4H-silicon carbide, complex of an interstitial F atom and Be replacing Si, 4H polytype, charge -1, on the Si site with 4 C at 1.89 to 1.90 Å, atom: Be with 1 F at 1.54 Å and 3 C at 1.80 to 1.87 Å, part of the defect / r2SCAN ΔSCF (remark: such values missed their lab check, which had only other elements) / Be 1s BE shift referenced to the beryllium-on-silicon defect with charge -2 1.08 eV
cubic aluminum arsenide, complex of Si replacing Al and Be replacing Al, charge 0, atom: Be with 4 As at 2.29 to 2.35 Å, part of the defect / r2SCAN ΔSCF (remark: such values missed their lab check, which had only other elements; one k-point can split like atoms by about 0.3 eV; less sure, as charge may have moved towards the hole) / Be 1s BE shift referenced to the beryllium-on-aluminum defect with charge -1 0.37 eV
carbon [Fd-3m], complex of a substitutional Be atom and a substitutional As atom, charge +1, atom: Be with 6 C at 1.64 to 1.95 Å and 1 As at 1.97 Å, part of the defect / PBEsol ΔSCF on r2SCAN geometries (remark: such values missed their lab check, which had only other elements; one k-point can split like atoms by about 0.3 eV) / Be 1s BE shift referenced to the beryllium-on-carbon defect with charge -2 7.63 eV
wurtzite BeO [P63mc], Li on Be's site next to a vacancy of O, charge +1, atom: Be with 3 O at 1.54 to 1.55 Å, 2.1 Å from the defect / HSE06 ΔSCF on r2SCAN geometries (remark: such values missed their lab check, which had only other elements) / change in beryllium 1s binding energy from its perfect-crystal value 1.39 eV